Crystal; Symmetry; Case; Functional; Remark; Calculated E_g^dir [eV]
CdZnO2; R3m; at 4 GPa; PBE; doubtful: the gap is so narrow that the bands may be crossed or inverted; 0.033